Crystal & Symmetry & Case & Method & Remark & Result \\
\hline
atomic Cl adsorbed on Rh(111) precovered with 9.9 O per nm² & - & 1.01 nm² cell & optB88-vdW//rev-vdW-DF2 & the same calculation in rev-vdW-DF2 missed its lab check on clean surfaces; the layer rearranges into a higher form than its reference, and a lower one may exist; the search may have missed a lower arrangement of the layer & adsorption energy, with more negative values meaning stronger binding -2.22 eV; adsorption energy penalty vs. the clean surface (positive = weaker binding) 1.29 eV \\
the gas-phase reaction CHICO → CHI + CO & - & - & rev-vdW-DF2//PBE0-D3(BJ) & not checked against measurements; a ground state's spin is unsure & reaction enthalpy at 298 K 301.5 kJ/mol \\
amorphous In-Ga-Zn oxide (In:Ga:Zn = 10:1:1) & - & O atom (bonded to 3 In and 1 Zn at 1.98 to 2.32 Å), defect-free, quenched sample 3 & HSE06 on r²SCAN geometries & such values missed their lab check; a learned potential made the glass & oxygen-17 quadrupolar coupling C_Q -2.98 MHz \\
3C-SiC & F-43m & W on Si's site, charge +2, no free-carrier scattering, 1e20 defects/cm³, 300 K, relaxation-time approximation & PBEsol (partly with r²SCAN force constants) + T-matrix and Boltzmann transport & the same calculation in r2SCAN missed its lab check on dopants that give free carriers; the defect's scattering is probably a little low; from a small supercell, whose images affect the defect strongly & phonon frequency at 50% cumulative lattice thermal conductivity 5.0 THz; mean free path below which phonons carry 50% of the heat 91 nm \\
amorphous mixed oxide of indium, gallium and zinc in the atomic proportions 3:1:2 & - & O atom (bonded to 1 In and 3 Zn; to 1 In and 2 Zn without the defect; 3.75 Å from the defect) at interstitial H (charge +1; as a hydroxyl; nearest metals Zn at 2.4 Å, In at 2.5 Å, Ga at 2.6 Å, Ga at 2.9 Å and In at 2.9 Å) & r²SCAN & such values missed their lab check; a learned potential made the glass; includes a lasting rearrangement of the glass & oxygen-17 quadrupolar coupling C_Q 3.74 MHz; quadrupolar asymmetry parameter η$_Q$ 0.74 \\
amorphous Ga2O3 & - & O atom (bonded to 3 Ga at 1.82 to 2.28 Å), defect-free, quenched sample 3 & r²SCAN & such values missed their lab check; a learned potential made the glass & oxygen-17 quadrupolar coupling C_Q 4.92 MHz; quadrupolar asymmetry parameter η$_Q$ 0.60 \\
m-phase Hf$_{0.5}$Zr$_{0.5}$O$_2$ (P21/c) with a tin content of 37.5% of all cations & - & cell and ions relaxed to zero stress, single Sn$_{12}$Hf$_{10}$Zr$_{10}$O$_{64}$ SQS cell & r²SCAN+rVV10 & the monoclinic phase is strongly distorted & mean atomic charge of Sn from Bader analysis 2.60 e; mean atomic charge of Hf from Bader analysis 2.73 e; mean atomic charge of Zr from Bader analysis 2.69 e; mean atomic charge of O from Bader analysis -1.34 e \\
hydroxylated α-Al$_2$O$_3$(0001) slab carrying 15.3 bridging OH groups per square nanometer of surface & - & Br atom (in Br3Hf; bonded to Hf; accepting an H bond from O; Br-Hf 2.56 Å; one of 2 alike) of the adsorbed product of the step O-H* + HfBr4 → O-HfBr3* + HBr, adsorbate coverage of 0.73 per nm² & HSE06 ΔSCF on r²SCAN+rVV10 geometries & its lab check passed, but had no case like this; the product may have lower forms & Br 3d5/2 binding energy (referenced to the vacuum level of the adsorbate-free surface, calibrated to one measured line) 73.06 eV \\
adsorption system SiOC(CF$_3$)(CHC(CF$_3$)(O)) on copper (111) & - & - & rev-vdW-DF2 & this method missed its lab check; some starts fell apart, so it may be short-lived & formation energy relative to H$_2$O(g), CH$_4$(g), SiH$_4$(g), HF(g) and H$_2$(g) 9.30 eV \\
iridium & Fm$\bar{3}$m, #225 & pure shear stress on the (110) plane in the [001] direction & PBEsol & not checked against measurements; in r2SCAN an instability sets in before the peak & critical engineering shear strain at the stress peak 24.5 % \\
the gas-phase dissociation FeCpH(CO)2⁻ → FeCp(CO)2⁻ + H & - & - & ωB97M-V//ωB97X-D3(BJ) & not checked against measurements; the double hybrid and the other functionals disagree & D(0 K) 1.71 eV \\
otherwise H-covered Ge(001)-2×1 & - & reaction GeH4(g) → GeH3* + H* (dissociative adsorption; GeH3 goes to the Ge atom and H to the Sn atom) at the two atoms of one dimer (bare Ge and bare Sn), 2.56 nm² cell & rev-vdW-DF2//r²SCAN+rVV10 & r2SCAN+rVV10 missed its lab check on barriers & transition-state energy relative to the adsorbed state 1.04 eV; apparent activation energy (TS relative to the separated reactants) 0.74 eV; overall kinetic barrier (largest cumulative energy climb between any state and a later one) 1.04 eV \\
silicon & - & defect pair of Ge at a substitutional site and Zn at a substitutional site, charge -1, spin 1/2, about Cs symmetry, nucleus: Si with 4 Si at 2.36 Å, 5.91 Å from the atom with the most spin, mean of 2 alike & r²SCAN on HSE06 geometries & sensitive to the k-mesh; the isotropic part lacks core polarization & isotropic HFCC of ²⁹Si -8.09 MHz; b(²⁹Si) (A∥ = a + 2b) -1.87 MHz \\
a shorted capacitor of wurtzite GaN (0001) between RuAl(110) electrodes & - & 8 cation planes thick, CsCl-type RuAl strained to fit the film, abrupt single-domain model & spin-polarized r²SCAN+rVV10 on geometries relaxed without spin & the same calculation in HSE06 missed its lab check; the electrode is strained by up to 7.6%; in GaN, electron barriers came out too high and hole barriers too low & n-type SBH (polarization away from the interface) 0.88 eV; electron barrier Φ$_e$ at the interface with positive bound polarization charge 1.31 eV; hole SBH at the interface on the tail side of the polarization vector 1.44 eV; hole barrier Φ$_h$ at the interface with positive bound polarization charge 1.01 eV \\
Cl atom transfer from adsorbed SiCl$_3$OH to the Si-terminated (112) surface of tetragonal MoSi$_2$, leaving SiCl$_2$OH* & - & - & optB88-vdW//rev-vdW-DF2 & not checked against measurements & reaction energy with each species adsorbed separately -1.13 eV \\
amorphous mixed oxide of indium, gallium and zinc in the atomic proportions 4:1:1 & - & In atom (neighbours O at 2.16, 2.18, 2.32, 2.33 and 2.38 Å; H at 1.75 Å; nearest metal In at 3.20 Å; 1.75 Å from the defect) at interstitial H (charge -1; as H on metal; nearest metals In at 1.7 Å, In at 2.1 Å, In at 3.1 Å, Ga at 3.2 Å and Ga at 3.4 Å) & r²SCAN & such values missed their lab check, which had only other elements; a learned potential made the glass; usually not the lowest form at this charge & ¹¹⁵In C_Q -377 MHz; quadrupolar asymmetry parameter η$_Q$ 0.57 \\
F⁻ + WF$_4$(SH)⁺ ion-pair channel of gas-phase WF$_5$(SH) under electron impact & - & - & r²SCAN-D4//ωB97X-D3(BJ) & not checked against measurements & 0 K thermochemical threshold energy 9.78 eV \\
model 3 of SiO$_2$ on polar 4H-SiC surfaces & - & Si atom (bonded to 4 C at 1.80 to 1.92 Å; 1.8 Å from the defect's centre; 1.3 Å into the 4H-SiC from the interface at the C face (000-1) of 4H-SiC) at a C dangling bond (backed by three Si) (charge -1; 0.7 Å into the 4H-SiC from the interface at the C face (000-1) of 4H-SiC) in a stack & PBEsol ΔSCF on HSE06 geometries & atoms' shifts narrowly missed their lab check; one small model of the interface; the frozen core made Si's shifts 12% too large in test molecules & defect-induced shift in the Si 2p binding energy of the same atom -0.93 eV; initial-state term of ΔE$_B$(Si 2p) relative to the same atom in the defect-free model -0.91 eV; final-state component of the Si 2p CLS vs. the same atom in the defect-free cell -0.02 eV \\
dissociation of adsorbed CH$_3$N into adsorbed CH$_2$N and H on Ru(10$\bar{1}$1) & - & - & harmonic transition-state theory on rev-vdW-DF2 & this method missed its lab check on barriers & log10 of the forward rate constant in s⁻¹ at 200 °C 6.3; log10 of the forward rate constant in s⁻¹ at 300 °C 7.4; log10 of the forward rate constant in s⁻¹ at 400 °C 8.2; 300 °C reverse rate constant per site at unit coverages, log10(k/s⁻¹) 6.8 \\
4H-SiC (P63mc) doped with phosphorus to 3.0×10²¹ cm⁻³ (6.25% of the silicon sites) & - & periodic neutral impurity centers of 3m symmetry, pseudo-cubic site with a first shell of 4 C, pristine r2SCAN lattice vectors, non-SOC calculation & TASK on r²SCAN geometries & the same calculation in HSE06 missed its lab check; another form is close in energy, and other methods may prefer it & theoretical doped-minus-undoped band gap difference using the host-like band edges -0.094 eV \\
CH3NCH2 adsorbed on Ni(111) & - & - & detailed balance with unit sticking on optB88-vdW//rev-vdW-DF2 & the same calculation in rev-vdW-DF2 missed its lab check on binding energies & log10 of the desorption rate constant in s⁻¹ at 200 °C 4.2; log10 of the desorption rate constant in s⁻¹ at 300 °C 6.5; log10 of the desorption rate constant in s⁻¹ at 400 °C 8.1 \\
the gas-phase oxidative addition CoCp(CO) + CH3OH → CoH(CH3O)Cp(CO) & - & - & transition-state theory with Eckart tunneling on CCSD(T)//ωB97X-D3(BJ) & the same calculation in ωB97M-V missed its lab check on rates; needs a change of spin, so may be far slower; may be far slower at low pressure; its basis overbinds saddles with such heavy atoms, so the barrier is probably too low & common logarithm of the limiting high-pressure second-order rate constant in cm³/(molecule·s) at 100 °C via the singlet pathway -20.5; common logarithm of the limiting high-pressure second-order rate constant in cm³/(molecule·s) at 200 °C via the singlet pathway -19.4; common logarithm of the limiting high-pressure second-order rate constant in cm³/(molecule·s) at 300 °C via the singlet pathway -18.7; common logarithm of the limiting high-pressure second-order rate constant in cm³/(molecule·s) at 400 °C via the singlet pathway -18.2 \\
amorphous In-Ga-O with In:Ga = 3:1 & - & O atom (bonded to 4 In; 3.35 Å from the defect) at an O vacancy (charge +2; the missing O was bonded to 3 In and 1 Ga; nearest metals In at 2.2 Å, Ga at 2.3 Å, In at 2.3 Å, In at 2.8 Å and Ga at 3.1 Å) & r²SCAN & not checked against measurements; a learned potential made the glass; without the cell's charged background, about 0.2 eV higher per unit of positive charge; with the core hole its sign may differ & O 1s binding energy shift without final-state effects, relative to the O average in the defect-free film 0.10 eV; initial-state ΔBE(O 1s) vs. the same atom without the defect 0.00 eV \\
LaF3(0001) & - & ligand transfer F* + Sn(acac)2 → acac* + SnF(acac), which hands acac to a top La atom (originally bonded to 9 F), 1.33 nm² cell & r²SCAN+rVV10 & the saddle covers only a later part of the step & zero-point energy correction to the activation barrier, relative to the adsorbed state 0.00 eV; ΔZPE of the transition state relative to the separated reactants -0.01 eV \\